Simulation summary

the (001) zinc tungstate surface (space group P21/c) (10.3 Å thick film) was studied in HSE06 hybrid DFT, where its surface energy σ equals 0.53 J/m2.
Within mBEEF, ordered KNaSe0.5Te0.5 (space group P4mm) is found to have a calculated Eg of 2.90 eV.
VMg2I6 (space group C2/m) was studied in DFT-LDA (remark: doubtful), where its directional harmonic mean hole mass ⟨1/mh*⟩⁻¹ equals 4.545 m0.
Within r2SCAN+rVV10, ordered GeSb2Se1.5Te2.5 (space group R3m) is found to have a c13 of 21.10 GPa, a c33 of 37.44 GPa, a c44 of 23.37 GPa and a νH of 0.246.